Formula & Symmetry & Case & Functional & Remark & Result \\
\hline
ordered Hf$_{0.5}$Zr$_{0.5}$O$_2$ & Pc & defect pair of a tantalum-for-hafnium substitution and a lanthanum-for-zirconium substitution, polar orthorhombic phase, Hf and Zr in alternate (001) planes, charge -1, spin 1/2, about C1 symmetry, nucleus: Ta with 7 O at 1.93 to 2.30 Å, part of the defect and with the most spin & HSE06 & transition-metal guests' couplings missed their lab check; much of the isotropic part may be the PAW potential's error; the PAW potential made test molecules' isotropic parts too large; the orbital term is left out, and may be large; the isotropic part lacks core polarization; in a test radical the isotropic part was over 25% off the all-electron value & isotropic hyperfine interaction parameter for tantalum-181 -471 MHz \\
reactant complex for gas-phase oxidative addition of PH$_3$ to RhH(CO)$_3$ to give RhH$_2$(PH$_2$)(CO)$_3$ & - & multiplicity: singlet & PW6B95-D3(BJ)//ωB97X-D3(BJ) & not checked against measurements & H − H(separated reactants) at 298 K -63.5 kJ mol⁻¹ \\
wurtzite GaN & P63mc & Mn on Ga's site next to interstitial F, charge +2, spin 1/2, about Cs symmetry, nucleus: Ga with 4 N at 1.93 to 1.99 Å, 3.19 Å from the atom with the most spin, mean of 2 alike & DD-PBE0 on HSE06 geometries & may be spin-contaminated; the isotropic part lacks core polarization & ⁶⁹Ga isotropic hyperfine coupling 47.3 MHz; ⁶⁹Ga anisotropic hyperfine parameter b (A∥ = a + 2b) 4.00 MHz \\
gallium monoarsenide & - & defect pair of an oxygen-for-arsenic substitution and a boron-for-gallium substitution, charge 0, spin 1/2, about C3v symmetry, nucleus: Ga with 4 As at 2.44 to 2.49 Å, 3.9 Å from the atom with the most spin, mean of 6 alike & r2SCAN on HSE06 geometries & this charge is never the stable one & integrated spin magnetization in the atom's Voronoi volume 0.007 electrons \\
hydroxylated hexagonal La$_2$O$_3$(0001) at a coverage of 10.0 OH per nm² & - & band of the Hf-O stretch of O bonded to Hf and three La (mixed with the skeletal bend at La bonded to eight O; one mode per cell) at the reacting site after the step O-HfCl3* + H2O → O-HfCl2(OH)* + HCl (earlier: HfCl4 binds at O-H and loses Cl as HCl), lateral cell size 1.2 nm² & rev-vdW-DF2 & such values missed their lab check in r2SCAN+rVV10; one of several forms of this termination; the product may have lower forms & harmonic vibrational frequency 644 cm^-1 \\
N on O's site in a stack of amorphous Al$_2$O$_3$ between TiN(001) electrodes with 5.2 more O per nm² & - & N = 8.6×10¹³ cm⁻², a-Al$_2$O$_3$ site coordinated to 3 Al, 5.3 Å from the electrode's outermost plane at interface 1 & r2SCAN & one site in one model; the defect moves or rebonds away from this site; includes a wider rearrangement of the stack; a lone defect's would differ; not checked against measurements & ΔE$_f$ at the gate-electrode Fermi level, N$_2$ and O$_2$ molecules as references 4.43 eV \\
ZnO & P63mc & wurtzite structure, in uniaxial strain normal to (0001), lateral lattice held & PBEsol & - & σ$_{true}$ at 1.2% tensile strain 2.58 GPa; σ$_{true}$ at 3% tensile strain 6.46 GPa; σ$_{true}$ at 6% tensile strain 12.6 GPa; σ$_{true}$ at 9% tensile strain 18.1 GPa; σ$_{true}$ at 12% tensile strain 22.2 GPa; σ$_{true}$ at 13.4% tensile strain 22.9 GPa \\
beta-trisilicon tetranitride & P6$_3$/m & defect pair of a hafnium-for-silicon substitution and a germanium-for-silicon substitution, lowest-energy configuration for each charge state & HSE06 & not checked against measurements & algebraically smallest eigenvalue of P$_{ij}$, the elastic dipole tensor, in the -2 charge state with E$_F$ at the valence-band edge (positive if the crystal expands) 10.1 eV; elastic dipole tensor, middle principal component, q = -2, E$_F$ at VBM, positive if the defect expands the lattice 25.6 eV; largest elastic dipole eigenvalue at charge -2, Fermi energy at the valence-band maximum (positive if the lattice expands) 41.6 eV \\
Ruddlesden-Popper phase Ca$_5$Hf$_4$O$_{13}$ & - & orthorhombic Cmc2_1, stress-free, axes of the undistorted Ruddlesden-Popper cell, a ≤ b & PBEsol & the same calculation in PBEsol on the r2SCAN+rVV10 structure missed its lab check & optical dielectric constant ε$_{opt}$ (E ∥ a) 4.33; ε^∞_bb 4.33; high-frequency dielectric constant along c 4.25 \\
alpha-quartz germanium oxide & - & defect pair of a silicon-for-germanium substitution and a hafnium-for-germanium substitution, charge +1, spin 1/2, about C1 symmetry, nucleus: O with 1 Si at 1.69 Å and 1 Hf at 2.10 Å, with the most spin & HSE06 & HSE06, which gave the structure, may spread the hole too far & smallest-magnitude principal value of the ¹⁷O hyperfine tensor 69.7 MHz; oxygen-17 hyperfine interaction tensor eigenvalue with the middle absolute value 70.9 MHz; ¹⁷O principal hyperfine coupling constant (largest in magnitude) -275 MHz; core-polarization contribution to the ¹⁷O isotropic hyperfine coupling constant 96.9 MHz \\
extra Y atom in porous organosilicate glass (SiCOH) with two methyl groups to three Si & - & mean over the most stable site of each cell & HSE06 on r2SCAN geometries & not checked against measurements; the glass is a bond-switching model & double donor level (+/2+) above E$_v$ 1.73 eV; donor level (0/+) above E$_v$ 5.57 eV \\
metallic rhodium & Fm$\bar{3}$m & under (001)[110] shear, all other stress components relaxed & r2SCAN & - & volumetric strain at a shear strain of 1.4% 0.0 %; volumetric strain at a shear strain of 3.5% 0.1 %; volumetric strain at a shear strain of 7% 0.5 %; volumetric strain at a shear strain of 10.5% 1.1 % \\
the reaction SiCl2F2* → SiCl2F* + F* on Ni/Si-terminated NiSi(010) (axes b < a < c) & - & - & harmonic transition-state theory on RPBE//rev-vdW-DF2 & the path may rise further; only an estimate, as no saddle converged; the reactant is unbound in this method, so this means little & log10(k$_f$/s⁻¹) at 200 °C 1.0; log10(k$_f$/s⁻¹) at 300 °C 3.0; log10(k$_f$/s⁻¹) at 400 °C 4.3 \\
low-cristobalite SiO$_2$(101) (single-silanol coverage: 4.9 nm⁻²) & - & band of the symmetric Si-H stretch of SiH2 bonded to Cl and O (one mode per cell) at the reacting site after the step O-SiMe3* + SiH2Cl2 → O-SiH2Cl* + SiMe3Cl (earlier: SiMe3(NMe2) binds at O-H and loses NMe2 as HNMe2), lateral cell size 1.6 nm² & rev-vdW-DF2 & the product may have lower forms & ⟨d⟩ of the stretching bonds 1.483 angstrom \\
gaseous YCl2(NMe2) & - & name: dichloro(dimethylamido)yttrium & ωB97X-D3(BJ) & - & vibrational zero-point energy 2.277 eV \\
nickel monoaluminide & Pm$\bar{3}$m & Ag randomly substituted for Al, c = 2.8/100 per lattice site, or 6% relative to Al sites only & r2SCAN on PBEsol geometries & - & density of states at the Fermi level 0.42 states/(eV atom) \\